* ordered Ga0.5Al0.5N (Pmn21): r2SCAN formation energy from the elements -1.17 eV per atom
* SbNbAs2Br2 (P-6m2), at the lattice parameters of SbNbAs2Cl2: PBE+D3(BJ) average nearest-neighbor distance ⟨d_NN⟩ 2.801 Å, mean Br-site bond distance (CN = 3) 2.954 Å
* GdRuNiSi2 (I-4m2), +0.75% uniaxial deformation along [001]: LDA (VWN) density of states within about 0.2 eV of the Fermi energy 0.531 states/eV per atom, spin polarisation of the electronic states near the Fermi level -1.51 %, largest local magnetic moment (spin contribution) 6.943 μB
* face-centered cubic Ag: PBE C44 42.12 GPa [expt.: C44 = 44.8 GPa (single crystal, 293 K, ultrasonic)]
* LaZn (Pm-3m): PBEsol bulk modulus B 53 GPa
* NaCl-type HfC: PBEsol Voigt-Reuss-Hill Poisson ratio ν_VRH 0.199, polycrystalline longitudinal sound velocity 6.307 km/s, transverse sound velocity v_t of the polycrystalline aggregate 3.869 km/s, Θ_D (elastic) 550.6 K [expt.: Poisson's ratio = 0.18 (298 K), Debye temperature = 549 K (calorimetric, per gram-atom basis, average or preferred value, low-temperature heat capacity)]
* Ga4NAsSb2 (R3m): r2SCAN density of states within about 0.2 eV of the Fermi energy 0.166 states/eV per atom
* Sc2Ta2Al3 (P6/mmm), biaxial ε_∥ = +0.5%, (0001) plane: PBEsol volume per atom 18.0 Å^3/atom
* PbCd5S3Se3 (Cm): PBEsol (remark: doubtful) hole effective mass (harmonic mean over directions) 0.802 m_0
* HfZr4S10 (I4/m): PBEsol mass density 4.864 g/cm^3, average nearest-neighbor distance ⟨d_NN⟩ 2.664 Å, unit-cell edge length a 9.771 Å, c lattice constant 6.179 Å, mean S-site bond distance (CN = 4) 2.676 Å
* ordered SnS0.5Se0.25Te0.25 (C2/m): MACE-MPA-0 (machine-learned potential) lowest zone-centre optic mode frequency (negative when imaginary) -37.00 cm^-1
* ordered Si0.5Sn0.5 (P63mc): MACE-MPA-0 (machine-learned potential) volume per atom 27.4 Å^3/atom